Task: estimate the r²SCAN result for interstitial H (H(i)) diffusion in Ti5Si3 in P63/mcm (at the highest-energy saddle point for 3D diffusion, H coordinated by 2 Si and 4 Ti) (remark: rough, from a coarse k-mesh).
Answer: relaxation volume 1.9 Å³

Task: estimate the r²SCAN result for the vacancy-Ti pair (V(Si)–Ti(Si)) in 4H-SiC (most stable configuration of each charge state) (remark: not checked against measurements).
Answer: relaxation volume (charge -2, Fermi level at the valence band top) 8.1 Å³, relaxation volume (charge -2, Fermi level at the conduction band bottom) 7.4 Å³, slope of the formation energy with tensile biaxial strain in the (001) plane (charge -2, Fermi level at the valence band top) -162 meV/%, slope of the formation energy with tensile strain under uniaxial stress along [100] (charge -2, Fermi level at the valence band top, minimum over orientations) -85 meV/% and slope of the formation energy with tensile strain under uniaxial stress along [100] (charge -2, Fermi level at the valence band top, maximum over orientations) -55 meV/%

Task: estimate the r²SCAN result for interstitial Ar (Ar(i)) diffusion in Ti2AlC in P63/mmc (on the way Ar takes a site of Al and pushes that atom out, at the highest saddle for diffusion within the (001) plane, Ar next to 2 Ti and 3 Al, host Al displaced off the lattice sites) (remark: rough, from a coarse k-mesh).
Answer: relaxation volume 16.0 Å³

Q: What does DD-r2SCAN give for the O-Si pair (O(i)–Si(Y)) in bixbyite Y2O3 (most stable configuration of each charge state) (remark: not checked against measurements)?
A: The relaxation volume (charge -1, Fermi level at the valence band top) is 3.3 Å³, the relaxation volume (charge -1, Fermi level at the conduction band bottom) is -1.3 Å³, the slope of the formation energy with tensile biaxial strain in the (001) plane (charge -1, Fermi level at the valence band top, minimum over orientations) is -61 meV/%, the slope of the formation energy with tensile biaxial strain in the (001) plane (charge -1, Fermi level at the valence band top, maximum over orientations) is -10 meV/%, the slope of the formation energy with tensile strain under uniaxial stress along [110] (charge -1, Fermi level at the valence band top, minimum over orientations) is -98 meV/% and the slope of the formation energy with tensile strain under uniaxial stress along [110] (charge -1, Fermi level at the valence band top, maximum over orientations) is 84 meV/%.

Q: What does r²SCAN give for the vacancy-N pair (V(Y)–N(i)) in Al2Y in Fd-3m?
A: The relaxation volume (192-site supercell) is 3.8 Å³, the distance from the defect atom to the nearest Al atom is 1.88 Å, the distance from the N defect atom to the center of the vacant site is 1.93 Å and the Bader charge of the N defect atom is -2.19 e.

Task: estimate the r²SCAN result for the Na-Pt pair (Na(i)–Pt(Si)) in Si-I (most stable configuration of each charge state) (remark: the spin is unsure).
Answer: relaxation volume (charge +1, Fermi level at the valence band top) 13.2 Å³, relaxation volume (charge +1, Fermi level at the conduction band bottom) 10.4 Å³, slope of the formation energy with tensile biaxial strain in the (001) plane (charge +1, Fermi level at the valence band top, minimum over orientations) -175 meV/%, slope of the formation energy with tensile biaxial strain in the (001) plane (charge +1, Fermi level at the valence band top, maximum over orientations) 24 meV/%, slope of the formation energy with tensile strain under uniaxial stress along [110] (charge +1, Fermi level at the valence band top, minimum over orientations) -118 meV/% and slope of the formation energy with tensile strain under uniaxial stress along [110] (charge +1, Fermi level at the valence band top, maximum over orientations) 11 meV/%

Q: What does r²SCAN give for an interstitial Au atom in CuAu-type In0.5Ga0.5As (chemically ordered alloy, most stable configuration on the diffusion path) (remark: a rival form or path lies close; not checked against measurements)?
A: The relaxation volume (charge +1, Fermi level at the valence band top) is 32.6 Å³ and the relaxation volume (charge +1, Fermi level at the conduction band bottom) is 48.0 Å³.

Task: estimate the HSE result for Mo on Ga's site in zinc-blende GaP in F-43m (in its lowest form at each charge) (remark: not checked against measurements).
Answer: relaxation volume (charge -1, Fermi level at the valence band top) 0.8 Å³, relaxation volume (charge -1, Fermi level at the conduction band bottom) 4.0 Å³, slope of the formation energy with tensile biaxial strain in the (001) plane (charge -1, Fermi level at the valence band top) -5 meV/% and slope of the formation energy with tensile strain under uniaxial stress along [110] (charge -1, Fermi level at the valence band top) -2 meV/%

Q: What does DD-r2SCAN give for the Y-Mg pair (Y(Al)–Mg(Al)) in wurtzite AlN in P63mc (most stable configuration of each charge state) (remark: not checked against measurements)?
A: The relaxation volume (charge -1, Fermi level at the valence band top) is 17.3 Å³, the relaxation volume (charge -1, Fermi level at the conduction band bottom) is 10.3 Å³, the slope of the formation energy with tensile biaxial strain in the (001) plane (charge -1, Fermi level at the valence band top) is -566 meV/%, the slope of the formation energy with tensile strain under uniaxial stress along [100] (charge -1, Fermi level at the valence band top, minimum over orientations) is -210 meV/% and the slope of the formation energy with tensile strain under uniaxial stress along [100] (charge -1, Fermi level at the valence band top, maximum over orientations) is -197 meV/%.

Q: What does HSE give for a substitutional Cr impurity in C in Fd-3m (most stable configuration of each charge state)?
A: The relaxation volume (charge -1, Fermi level at the valence band top) is 10.1 Å³, the relaxation volume (charge -1, Fermi level at the conduction band bottom) is 9.2 Å³, the slope of the formation energy with tensile biaxial strain in the (001) plane (charge -1, Fermi level at the valence band top, minimum over orientations) is -546 meV/%, the slope of the formation energy with tensile biaxial strain in the (001) plane (charge -1, Fermi level at the valence band top, maximum over orientations) is -470 meV/%, the slope of the formation energy with tensile strain under uniaxial stress along [110] (charge -1, Fermi level at the valence band top, minimum over orientations) is -270 meV/% and the slope of the formation energy with tensile strain under uniaxial stress along [110] (charge -1, Fermi level at the valence band top, maximum over orientations) is -233 meV/%.

Task: estimate the HSE result for F on O's site next to Hf on La's site in hexagonal La2O3 in P-3m1 (in its lowest form at each charge) (remark: not checked against measurements).
Answer: relaxation volume (charge +2, Fermi level at the valence band top) -4.9 Å³, relaxation volume (charge +2, Fermi level at the conduction band bottom) -3.3 Å³, slope of the formation energy with tensile biaxial strain in the (001) plane (charge +2, Fermi level at the valence band top) 78 meV/%, slope of the formation energy with tensile strain under uniaxial stress along [100] (charge +2, Fermi level at the valence band top, minimum over orientations) -4 meV/% and slope of the formation energy with tensile strain under uniaxial stress along [100] (charge +2, Fermi level at the valence band top, maximum over orientations) 49 meV/%

Q: What does r²SCAN give for H migration by the interstitial mechanism in HfB2 in P6/mmm (at the highest saddle for diffusion within the (001) plane, H next to 2 B) (remark: rough, from a coarse k-mesh)?
A: The relaxation volume is 2.7 Å³.

Task: estimate the r²SCAN result for the Ge-Cl pair (Ge(Zr)–Cl(O)) in monoclinic ZrO2 in P21/c (most stable configuration of each charge state) (remark: not checked against measurements).
Answer: relaxation volume (charge -1, Fermi level at the valence band top) 9.8 Å³, relaxation volume (charge -1, Fermi level at the conduction band bottom) 9.7 Å³, slope of the formation energy with tensile biaxial strain in the (001) plane (charge -1, Fermi level at the valence band top) -267 meV/% and slope of the formation energy with tensile strain under uniaxial stress along [100] (charge -1, Fermi level at the valence band top) -45 meV/%

Task: estimate the DD-r2SCAN result for the N-Cl pair (N(O)–Cl(O)) in α-Al2O3 in R-3c (most stable configuration of each charge state) (remark: not checked against measurements).
Answer: relaxation volume (charge 0) 13.8 Å³, slope of the formation energy with tensile biaxial strain in the (001) plane (charge 0) -371 meV/%, slope of the formation energy with tensile strain under uniaxial stress along [100] (charge 0, minimum over orientations) -147 meV/% and slope of the formation energy with tensile strain under uniaxial stress along [100] (charge 0, maximum over orientations) -113 meV/%

Q: What does r²SCAN give for the vacancy-C pair (V(Ti)–C(i)) in Al3Ti in I4/mmm (D0₂₂ phase) (remark: probably only metastable against splitting into two defects)?
A: The relaxation volume (256-site supercell) is 2.2 Å³, the distance from the defect atom to the nearest Al atom is 1.96 Å and the distance from the C defect atom to the center of the vacant site is 1.88 Å.

Task: estimate the r²SCAN result for the Zr-Li pair (Zr(Ga)–Li(Ga)) in β-Ga2O3 in C2/m (most stable configuration of each charge state) (remark: not checked against measurements).
Answer: relaxation volume (charge 0) 8.2 Å³

Task: estimate the DD-r2SCAN result for a substitutional Ir impurity at the Ga site in wurtzite GaN in P63mc (most stable configuration of each charge state) (remark: not checked against measurements).
Answer: relaxation volume (charge +1, Fermi level at the valence band top) 4.1 Å³, relaxation volume (charge +1, Fermi level at the conduction band bottom) 10.1 Å³, slope of the formation energy with tensile biaxial strain in the (001) plane (charge +1, Fermi level at the valence band top) -165 meV/%, slope of the formation energy with tensile strain under uniaxial stress along [100] (charge +1, Fermi level at the valence band top, minimum over orientations) -67 meV/% and slope of the formation energy with tensile strain under uniaxial stress along [100] (charge +1, Fermi level at the valence band top, maximum over orientations) -33 meV/%

Q: What does DD-r2SCAN give for a native In interstitial in zinc-blende InP (most stable configuration of each charge state)?
A: The relaxation volume (charge +2, Fermi level at the valence band top) is 31.5 Å³, the relaxation volume (charge +2, Fermi level at the conduction band bottom) is 59.5 Å³, the slope of the formation energy with tensile biaxial strain in the (001) plane (charge +2, Fermi level at the valence band top) is -127 meV/% and the slope of the formation energy with tensile strain under uniaxial stress along [110] (charge +2, Fermi level at the valence band top) is -63 meV/%.

Task: estimate the HSE result for the vacancy-Mg pair (V(N)–Mg(B)) in c-BN (most stable configuration of each charge state) (remark: not checked against measurements).
Answer: relaxation volume (charge +1, Fermi level at the valence band top) 7.7 Å³, relaxation volume (charge +1, Fermi level at the conduction band bottom) 8.2 Å³, slope of the formation energy with tensile biaxial strain in the (001) plane (charge +1, Fermi level at the valence band top) -302 meV/%, slope of the formation energy with tensile strain under uniaxial stress along [110] (charge +1, Fermi level at the valence band top, minimum over orientations) -190 meV/% and slope of the formation energy with tensile strain under uniaxial stress along [110] (charge +1, Fermi level at the valence band top, maximum over orientations) -115 meV/%

Task: estimate the DD-r2SCAN result for N on O's site next to Ti on Mg's site in MgO in Fm-3m (in its lowest form at each charge) (remark: not checked against measurements).
Answer: relaxation volume (charge +1, Fermi level at the valence band top) 2.8 Å³, relaxation volume (charge +1, Fermi level at the conduction band bottom) 13.2 Å³, slope of the formation energy with tensile biaxial strain in the (001) plane (charge +1, Fermi level at the valence band top) -44 meV/% and slope of the formation energy with tensile strain under uniaxial stress along [110] (charge +1, Fermi level at the valence band top) -21 meV/%

Task: estimate the HSE result for the Cu-Al pair (Cu(i)–Al(Hf)) in monoclinic HfO2 in P21/c (most stable configuration of each charge state) (remark: not checked against measurements).
Answer: relaxation volume (charge +1, Fermi level at the valence band top) 0.4 Å³ and relaxation volume (charge +1, Fermi level at the conduction band bottom) 0.5 Å³

Q: What does HSE give for an interstitial Be atom in zircon-type ZrSiO4 (minimum-energy geometry along the jump path) (remark: not checked against measurements)?
A: The relaxation volume (charge +2, Fermi level at the valence band top) is 3.8 Å³ and the relaxation volume (charge +2, Fermi level at the conduction band bottom) is 12.6 Å³.

Task: estimate the HSE result for the Zr-Al pair (Zr(Sc)–Al(Sc)) in cubic Sc2O3 in Ia-3 (most stable configuration of each charge state) (remark: not checked against measurements).
Answer: relaxation volume (charge 0) -5.2 Å³

Q: What does HSE give for the N-Cu pair (N(As)–Cu(Ga)) in cubic GaAs (most stable configuration of each charge state) (remark: the spin is unsure)?
A: The relaxation volume (charge 0) is -33.7 Å³, the slope of the formation energy with tensile biaxial strain in the (001) plane (charge 0) is 175 meV/%, the slope of the formation energy with tensile strain under uniaxial stress along [110] (charge 0, minimum over orientations) is 54 meV/% and the slope of the formation energy with tensile strain under uniaxial stress along [110] (charge 0, maximum over orientations) is 117 meV/%.